compound & system & theory & remark & result \\
\hline
RuCl4(ads) on C2H5-precovered Ru(0001) with a C2H5 areal density of 4.9 × 10^14 cm⁻² & supercell area of 1.02 nm² & rev-vdW-DF2 & the layer rearranges into a higher form than its reference, and a lower one may exist; the layer has a lower arrangement that the search missed; the search may have missed a lower arrangement of the layer & shortest bond from adsorbate Ru to surface Ru 2.39 Å; shortest bond from adsorbate Cl to surface Ru 2.36 Å; longest Ru-Cl bond length within the adsorbate 2.38 Å \\
Ru(tmm)(CO) adsorbed on Al/Ru-terminated RuAl(110) & tmm: trimethylenemethane & rev-vdW-DF2 & - & shortest bond from adsorbate Ru to surface Ru 2.35 Å; shortest bond from adsorbate Ru to surface Al 2.46 Å; shortest bond from adsorbate C to surface Ru 1.96 Å; shortest bond from adsorbate H to surface Ru 2.01 Å; longest C-C bond length within the adsorbate 1.50 Å; longest Ru-C bond length within the adsorbate 2.07 Å \\